Computed values

formula; symmetry; case; theory; remark; result
Al4Ca; I4/mmm, No. 139; -; RPBE; not checked against measurements; "EPC constant λ 0.449; λtr along the a axis 0.514; transport electron-phonon coupling constant λtr along c 0.420; ωln (log-averaged phonon frequency) 12.6 meV"
calcium-doped tetragonal Hf0.5Zr0.5O2 (space group P42/nmc) with Ca on 6.25% of its cation sites and compensating vacancies on 3.12% of its O sites; -; in-plane cell vectors of the polar phase's (111) plane scaled by +2% biaxial strain, own orientation of lowest energy, one special quasi-random Hf15Zr15Ca2O62 cell; r2SCAN+rVV10; the tetragonal cell is distorted, and is tetragonal only on average; "cell volume per cation 34.09 Å^3; half the trace of the in-plane stress tensor (tensile positive) 3.8 GPa"
Σ5 (310)[001] symmetric tilt grain boundary in bcc Nb; -; -; RPBE; not checked against measurements; separation energy 3.10 J m-2
gaseous RuBr4; -; name: ruthenium tetrabromide; ωB97X-D3(BJ); -; "Ru–Br distance (center to ligand) 2.294 Å; angle between two Ru–Br bonds 109 °"
gas-phase reaction [Ga(OH)]2 → 2 Ga(OH); -; -; r2SCAN-D4//PBE0-D3(BJ); not checked against measurements; dissociation enthalpy ΔH at 298 K 120.2 kJ mol⁻¹
aqueous cleavage of the As-O bond of As(OH)2-OAs(OH)2 (a cluster model of the native oxide of a III-V compound of As) by HF with H3O⁺; -; with 3 extra waters treated explicitly, 1 mol L⁻¹ preassembled etchant, direct pathway involving no adduct; ωB97M-V/C-PCM//B3LYP-D4; this method missed its lab check; "free energy of the pre-reaction complex with respect to the isolated reactants at 25 °C 24.4 kJ mol⁻¹; ΔG‡ relative to separated reactants (As–F forming, As–O breaking, 2 H transfers, 25 °C) 57.6 kJ mol⁻¹; ΔG of the product complex vs. separated reactants (25 °C) 2.2 kJ mol⁻¹"
NiSi; Pnma; Li on Si's site, rich limits set by the pure elements or spontaneous vacancies, ignoring other compounds; PBEsol on r2SCAN geometries; not checked against measurements; "dissolution energy of Li from bulk Li (Ni-rich) -0.44 eV; dissolution energy of Li from bulk Li (Si-rich) 0.74 eV"
the gas-phase dissociative ionization e⁻ + CFCl3 → CFCl2⁺ + Cl + 2 e⁻; -; -; B2GP-PLYP-D3(BJ)//ωB97X-D3(BJ); this method's mean absolute error is over its lab check's limit; 0 K thermochemical limit for the reaction 11.26 eV